Simulation summary

Q: What does PBE+D3 give for ordered Al0.5Ga0.5N (P4/mmm) (under uniaxial strain of +0.5% in the [110] direction)?
A: The energy relative to the unstrained structure is 0.196 meV per atom and the σ (uniaxial, tension positive) is 1.372 GPa.

Q: What does SevenNet-0 (machine-learned potential) give for ordered Mg0.25Hg0.75S0.75Se0.25 (Pm) (+2% isotropic strain within the (001) plane)?
A: The energy relative to the unstrained structure is 4.058 meV per atom and the direction-averaged in-plane stress σ_ip (positive for tension) is 1.226 GPa.

Q: What does PET-OMAD-S (machine-learned potential) give for ordered CrW0.5Mo0.5N2 (P3m1) (+2.4% isotropic strain within the (0001) plane)?
A: The energy relative to the unstrained structure is 19.70 meV per atom and the direction-averaged in-plane stress σ_ip (positive for tension) is 14.21 GPa.

Q: What does GFN1-xTB (tight binding) give for NiCo3Si4 (R3) (under uniaxial strain of +1.5% in the [1-100] direction)?
A: The energy relative to the unstrained structure is 1.291 meV per atom and the σ (uniaxial, tension positive) is 2.236 GPa.

Q: What does PET-OMat-S+D3(BJ) (machine-learned potential) give for Ga3AlAs4 (Pm) (+1.5% shear strain between [001] and [100])?
A: The energy relative to the unstrained structure is 0.540 meV per atom and the stress in shear is 0.496 GPa.

Q: What does PBE give for ordered Mg0.5Cd0.5Te (I-42d) (under uniaxial strain of +2% in the [001] direction)?
A: The energy relative to the unstrained structure is 0.966 meV per atom and the σ (uniaxial, tension positive) is 0.473 GPa.

Task: estimate the PET-OMat-S (machine-learned potential) result for ordered ZnS0.5Se0.5 (P3m1) ((0001)-plane biaxial strain: +3%, cell clamped out of plane).
Answer: energy relative to the unstrained structure 16.96 meV per atom and direction-averaged in-plane stress σ_ip (positive for tension) 3.841 GPa

Q: What does PET-OMat-S (machine-learned potential) give for ordered In0.5Ga1.5O3 (Cm) (under uniaxial strain of -3% in the [001] direction)?
A: The energy relative to the unstrained structure is 3.327 meV per atom and the σ (uniaxial, tension positive) is -3.042 GPa.

Task: estimate the CHGNet 0.3.0 (machine-learned potential) result for FeNi3 (I4/mmm) (+2.4% isotropic strain within the (001) plane).
Answer: energy relative to the unstrained structure 3.308 meV per atom and direction-averaged in-plane stress σ_ip (positive for tension) 2.041 GPa

Q: What does Tersoff (force field) give for ordered Ge0.75Si0.25 (P6_3mc) (sheared by +3% between the [0001] and [1-100] axes)?
A: The energy relative to the unstrained structure is 3.221 meV per atom and the stress in shear is 1.561 GPa.

Task: estimate the PET-MAD-S 1.6 (machine-learned potential) result for SnZnMgSe4 (I-4) (sheared by +0.75% between the [001] and [100] axes).
Answer: energy relative to the unstrained structure 0.137 meV per atom and stress in shear 0.210 GPa

Task: estimate the PET-OMat-S (machine-learned potential) result for HgNa2I4 (I-4) (+2% isotropic strain within the (001) plane).
Answer: energy relative to the unstrained structure 0.816 meV per atom and direction-averaged in-plane stress σ_ip (positive for tension) 0.141 GPa